Calculated properties

With DD-PBE0 on HSE06 geometries, we obtain for a P-for-Si substitution in β-Si3N4 (charge 0, spin 1/2, about C1 symmetry) (remark: this charge is never the stable one) a net spin on all the N atoms of 0.37 electrons, a net spin on all the P atoms of 0.38 electrons and a net spin on all the Si atoms of 0.25 electrons.
Calculations on the reaction O-H* + Hf(MeCp)2Me2 → O-Hf(MeCp)Me2* + MeCpH (Hf(MeCp)2Me2 = dimethylbis(methylcyclopentadienyl)hafnium) at a full inhibitor layer of bis(dimethylamino)dimethylsilane (bound by SiMe2(NMe2)2 + H* → SiC4H12N* + C2H7N; 1.7 per nm²), less one molecule per cell, on amorphous HfO2 with 6.7 OH per nm² (1.19 nm² cell, gas at 10 Pa) with transition-state theory on optB88-vdW//r2SCAN+rVV10 (remark: not checked against measurements; a surface atom is drawn up, over an unknown barrier; an unconfirmed saddle; one patch of a glass that a learned potential made; with estimated vibrations) yield a log10 of the net rate per site in s⁻¹, ignoring competing reactions (150 °C) of -13.7, a log10 of the net rate per site in s⁻¹, ignoring competing reactions (250 °C) of -9.3 and a log10 of the net rate per site in s⁻¹, ignoring competing reactions (350 °C) of -8.1.